First-principles data

Mo4Ag3O12 (Im-3)
functional: HSE06
theoretical band gap E$_g$: 0.00 eV

RbKSc2Sb2O (I4mm)
functional: SevenNet-l3i5 (machine-learned potential)
remark: without LO-TO splitting
top zone-centre optical mode: 291 cm-1